Computed values

r2SCAN+rVV10 gives Fddd TiGe2(001) on P3221 SiO2(10-11), fit 2 a smallest cross-interface atomic separation of 1.83 Å. r2SCAN+rVV10 predicts that the ScSe(100)/Sb₂Se₃(100) interface has a smallest cross-interface atomic separation of 2.64 Å and an interface dipole barrier of -1.12 eV. r2SCAN+rVV10 predicts that the YSb(100)/ZnSnSb₂(100) interface has a smallest cross-interface atomic separation of 2.79 Å and an interface dipole barrier of -0.550 eV. r2SCAN+rVV10 gives the RbDyO₂(101̄4)/Si(111) interface a smallest cross-interface atomic separation of 1.72 Å. r2SCAN+rVV10 predicts that the In(110)/Si₂CN₄(100) interface has a smallest cross-interface atomic separation of 2.37 Å and an interface dipole barrier of -0.897 eV. r2SCAN+rVV10 gives the Re(0001)/PrAlO₃(0001) interface a smallest cross-interface atomic separation of 2.03 Å and an interface dipole barrier of 1.82 eV. r2SCAN+rVV10 gives the Mo₂N(001)/AgScO₂(011̄2) interface a smallest cross-interface atomic separation of 2.08 Å and an interface dipole barrier of 0.249 eV. r2SCAN+rVV10 predicts that the Zr₃Al₃C₅(0001)/Mg₃NF₃(100) interface has a smallest cross-interface atomic separation of 2.00 Å and an interface dipole barrier of 0.552 eV. r2SCAN+rVV10 gives Fm-3m Pb(100) on F-43m CuCl(110), fit 2 a smallest cross-interface atomic separation of 2.70 Å and an interface dipole barrier of -0.997 eV. r2SCAN+rVV10 gives the CdF₂(110)/BaAu₂O₄(112) interface a smallest cross-interface atomic separation of 2.05 Å. r2SCAN+rVV10 predicts that the Gd₂BiO₂(101)/La₂SiO₅(100) interface has a smallest cross-interface atomic separation of 2.34 Å and an interface dipole barrier of 1.03 eV. r2SCAN+rVV10 predicts that the MnGa(101)/Ti₂GaC(0001) interface has a smallest cross-interface atomic separation of 2.61 Å. r2SCAN+rVV10 predicts that the Pt(111)/Te₄O₉(0001) interface has a smallest cross-interface atomic separation of 2.35 Å and an interface dipole barrier of 1.55 eV. r2SCAN+rVV10 predicts that the BaNbO₃(110)/CuInS₂(110) interface has a smallest cross-interface atomic separation of 2.19 Å and an interface dipole barrier of -2.80 eV. r2SCAN+rVV10 gives Fm-3m Ag(111) on P43212 SiO2(100) a smallest cross-interface atomic separation of 2.24 Å. r2SCAN+rVV10 gives the Au(111)/MgH₂(101) interface a smallest cross-interface atomic separation of 1.69 Å and an interface dipole barrier of 1.44 eV.